DFT results

r²SCAN+rVV10 predicts that a C atom (in C7H9Ru; bonded to 3 C and Ru) of the adsorbed product of the step Ru(EtCp)2 → Ru(EtCp)* + EtCp* on p(2×2)-O/Ir(111) (0.25 ML, fcc hollow) (coverage 0.98 per nm²) (remark: the product may have lower forms) has a length of the shortest carbon–carbon bond of 1.43 angstrom, a maximum C–C bond length of 1.50 angstrom, a carbon–ruthenium bond length of 2.21 angstrom and a z coordinate relative to the highest non-hydrogen atom of the slab without adsorbate of 2.9 angstrom. DFT-PBEsol predicts that the band of the antisymmetric Si-N stretch of NH bonded to two Si (mixed with the bend of NH bonded to two Si; Si-F stretch of F bonded to Si; 9 modes per cell) on β-Si3N4(0001) with 6.0 F and 6.0 NH per nm² (1.5 nm² cell) (remark: not checked against measurements; rough, from few k-points) has an IR intensity per cell summed over both in-plane directions of 3000 km/mol. hybrid DFT (HSE06) predicts that Ga on Hf's site next to W on Hf's site in HfZrO4 [Pc] (polar orthorhombic phase, Hf and Zr in alternate (001) planes, charge -1, spin 1, about C1 symmetry, nucleus: Hf with 7 O at 2.04 to 2.26 Å, 3.53 Å from the atom with the most spin) (remark: hardly checked against measurements for such a metal; the isotropic part lacks core polarization) has a ¹⁷⁷Hf HFC principal value A_ii (lowest in magnitude) of 4.03 MHz, a principal component of A(¹⁷⁷Hf) with the second-largest magnitude of 4.22 MHz and a principal component of A(¹⁷⁷Hf) with the largest absolute value of 4.92 MHz. optB88-vdW on rev-vdW-DF2 geometries predicts that an ordered monolayer of the carboxylic acid C7H5F9O2 (R-COOH → RCOO* + ½ H2, R = 1H,1H,2H,2H-perfluorohexyl) on clean Ag(111) (2.32 molecules per nm², 1 per cell) (remark: not checked against measurements) has a ΔE_rxn per molecule (vs uncoated surface + gas, negative if favourable) of -1.02 eV. hybrid DFT (HSE06) gives Br_O in beta-gallium sesquioxide [C2/m] (on the 4i site with 3 Ga neighbours at a mean 1.91 Å) (remark: a charge may not be stable; the carriers may be the host's own; the host's gap may be too narrow; this method missed its lab check) a charge-state transition level (+2/+1) referenced to the VBM of 0.05 eV. LAK on r²SCAN geometries predicts that heavily doped Ge (Fd-3m) with V substituting for 0.781% of the host atoms (3.4×10²⁰ cm⁻³) (periodic array of neutral dopants, at the undoped r2SCAN lattice, no spin-orbit coupling, conduction band edge taken at L) (remark: not checked against measurements) has a dopant-induced VB edge shift (host-core reference) of -0.034 eV, a valence-band-edge spectral weight after doping of 93 %, a percentage contribution of vanadium to the valence band maximum (VBM) of 4.9 %, an E_v(minority spin) − E_v(majority spin) of 0.052 eV, a dopant-induced CB edge shift (host-core reference) of 0.040 eV and a Bloch character retained by the conduction band edge of 94 %. r²SCAN+rVV10 gives (Be, Hf)-codoped w-GaN with Be on 8.33% and Hf on 8.33% of cation sites (stress-free, one quasi-random Ga40Be4Hf4N48 cell) (remark: not checked against measurements) a low-frequency dielectric constant for E ⊥ c, clamped cell of 10.16 and a κ_33 (static, fixed strain) of 11.90. r²SCAN on HSE06 geometries gives the Vac_Ge–S_Ge complex in alpha-germanium (at the measured lattice, charge +1, spin 1/2, about Cs symmetry, nucleus: S with 3 Ge at 2.41 Å, part of the defect, 3.95 Å from the atom with the most spin) (remark: probably depends on the cell's size; sensitive to the k-mesh; the isotropic part lacks core polarization) an isotropic hyperfine parameter a for ³³S of -0.10 MHz and a ³³S axial hyperfine coupling constant b (where A∥ = a + 2b) of 0.13 MHz. r²SCAN+rVV10 gives wurtzite-type ZnO containing Ge at 2.08% of cation sites and charge-balancing cation vacancies at 2.08% of cation sites (stress-free, one quasi-random Zn46GeO48 cell, lowest unconstrained path found for polarization reversal in 48 formula units) a transition-state cell volume normalised by the number of cation sites of 23.88 Å3, a transition-state c/a ratio of 1.602 and a calculated bandgap (at the transition state) of 1.1 eV. DFT (r2SCAN) predicts that an excess boron atom in a-TiSi (mean over cells, without zero-point energy) (remark: not checked against measurements; a learned potential made the glass) has a minimum solution energy over sites, per atom, relative to α-rhombohedral B of -0.75 eV. DFT-PBEsol predicts that Zn_In in cubic diindium trioxide (C2-symmetric In site, neutral, 1 unpaired electron) (remark: its small supercell probably lowers the symmetry; sensitive to a small gap between the defect's levels) has an on-site force constant of Zn along the softest direction of 5.1 eV/Å², an intermediate principal value of the onsite force-constant tensor Φ_ii of the zinc atom of 8.7 eV/Å² and an on-site force constant of Zn along the stiffest direction of 9.3 eV/Å². HSE06 on r²SCAN geometries gives an O atom (bonded to 3 Ga; 3.41 Å from the defect) at interstitial H (charge -1; as a hydroxyl; nearest metals Ga at 2.6 Å, In at 2.7 Å, Ga at 2.8 Å, Ga at 3.1 Å and Ga at 3.2 Å) in amorphous In-Ga-O with In:Ga = 1:5 (remark: such values missed their lab check; a learned potential made the glass; metals trap two of the electrons, and in HSE06 such forms are almost never as stable as charge +1; includes a lasting rearrangement of the glass) a ¹⁷O NMR quadrupolar coupling parameter C_Q of 6.29 MHz. ωB97X-D3(BJ) gives the gas-phase conversion of SiH3N(CH3)2 to SiH3SiCl3 via silylation by Si2Cl6 with release of SiCl3N(CH3)2 an entropy of the singlet transition state relative to the separated reactants at 298 K and 1 bar of -214.5 J/(mol K) and a ΔZPVE from the separated reactants to the singlet TS of 10.2 kJ mol⁻¹. DFT-PBEsol predicts that the band of the Mo-Cl stretch of Cl bonded to Mo (one mode per cell) at the reacting site after the step O-H* + MoO2Cl2 → O-MoO2Cl* + HCl on hydroxylated m-HfO2(001) with 7.6 bridging OH/nm² (1.1 nm² cell) (remark: not checked against measurements; the product may have lower forms; less sure, as it couples to atoms that were held; rough, from few k-points) has an IR intensity per cell summed over both in-plane directions of 110 km/mol. DFT (r2SCAN) predicts that an In atom (bonded to 6 O; 3.24 Å from the defect) at interstitial H (charge -1; as a hydroxyl; nearest metals Zn at 2.4 Å, In at 2.5 Å, Zn at 2.6 Å, In at 2.7 Å and Zn at 2.7 Å) in amorphous In-Zn oxide (In:Zn = 1:2) (remark: not checked against measurements; a learned potential made the glass; it may ionize in a larger cell; metals trap two of the electrons, and in HSE06 such forms are almost never as stable as charge +1; without the cell's charged background, about 0.2 eV higher per unit of positive charge; with the core hole its sign may differ) has an initial-state In 1s core-level shift (CLS) from the mean In binding energy in the defect-free film of 0.21 eV and an initial-state ΔBE(In 1s) vs. the same atom without the defect of 0.05 eV. PBE0-D3(BJ)/SMD//B3LYP-D4 predicts that the aqueous cleavage of the Si-O bond of Si(C(CH3)3)(CH3)2-OSiH3 (a cluster model of a silylated oxide or low-k film) by HF (3 further explicit waters, etchant at 1 mol/L, direct path with no adduct) (remark: this method missed its lab check) has a Gibbs energy change ΔG for forming the prereaction complex from the separated reactants at 25 °C of 23.0 kJ mol⁻¹, a free energy of activation for Si–F bond formation with Si–O bond cleavage and 4 hydrogen transfers at 25 °C, measured from the isolated reactants of 123.9 kJ mol⁻¹ and a G_rel of the product complex (25 °C, reference: infinitely separated reactants) of 13.8 kJ mol⁻¹. r²SCAN+rVV10//rev-vdW-DF2 predicts that NH2 adsorbed on Ru(0001) precovered with 13.8 O per nm² (1.02 nm² cell) (remark: the same calculation in rev-vdW-DF2 missed its lab check on clean surfaces; the layer rearranges into a higher form than its reference, and a lower one may exist) has a formation energy relative to NH3(g) and H2(g) of 0.22 eV and an E_ads − E_ads(clean surface), positive if weaker of 1.04 eV. r²SCAN+rVV10 predicts that P21/c ZrO2 with Al on 12.5% of the cation sublattice, compensating vacancies on 3.12% of the O sublattice and the dopants on neighbouring sites in a cluster (stress-free, Zr28Al4O62 cell) (remark: not checked against measurements) has a ΔE relative to the polar Pca2_1 phase of -21.8 meV per formula unit. DFT-PBEsol predicts that substitutional Ge on Al sites at the (112)[1-10] symmetric tilt grain boundary of θ-phase CuAl2 (one solute atom per 0.83 nm²) (remark: not checked against measurements) has an E_seg at the most stable segregation site, relative to a substitutional site in bulk CuAl2 (negative if bound) of 0.07 eV. DFT (r2SCAN) gives the Ga_i–B_Ga complex in hexagonal gallium mononitride (in its lowest form at each charge) (remark: one charge would lose its carrier to a band; not checked against measurements) a charge-state transition level (+1/0) referenced to the VBM of 2.38 eV, a pressure dependence of the (+1/0) level above E_V, d(E_T − E_V)/dP of 9 meV/GPa and a pressure coefficient of the (+1/0) transition level relative to the conduction band, as depth below the CBM of 26 meV/GPa. optB88-vdW//rev-vdW-DF2 predicts that the reaction Al(CH3CH(CH2)CH3)3I* → Al(CH3CH(CH2)CH3)2I* + CH3CH(CH2)CH3* on Al/Cu-terminated η2-CuAl(001) (axes b < c < a) (remark: this method puts whole depositions too far uphill) has a surface reaction energy ΔE, each adsorbate in its own cell of -0.81 eV. HSE06 on r²SCAN geometries predicts that an O atom (bonded to 1 In and 2 Ga; 2.35 Å from the defect) at an O vacancy holding one H (charge -1; as H on metal; the missing O was bonded to 2 In, 1 Ga and 1 Zn; nearest metals In at 1.7 Å, Ga at 2.0 Å, In at 2.4 Å, Zn at 2.7 Å and Zn at 3.4 Å) in low-density a-InGaZnO4 (ρ = 4.75 g/cm³) (remark: such values missed their lab check; a learned potential made the glass; it may ionize in a larger cell; metals trap two of the electrons, and in HSE06 such forms are almost never as stable as charge +1) has a ¹⁷O NMR quadrupolar coupling parameter C_Q of -5.95 MHz. TASK on r²SCAN+rVV10 geometries predicts that a polar o-phase (Pca21) Hf0.5Zr0.5O2 (111) layer between two grounded Rh (111) contacts (6 cation planes thick, ordered alloy, fcc Rh strained to fit the film, abrupt single-domain model, polarization counted from cubic fluorite, with 1/2 O added for each outermost cation at its top interface, at the bottom electrode) (remark: the same calculation in r2SCAN+rVV10 missed its lab check; includes any change in the interface's bonding) has a change in electron barrier height on polarisation reversal (pointing away from the electrode minus towards it) of -0.01 eV. r²SCAN with HSE06 band edges predicts that Fe_La in hexagonal lanthanum sesquioxide (remark: a further charge may be stable; a charge may not be stable; this method missed its lab check) has a lowest stable charge state q of -3 e.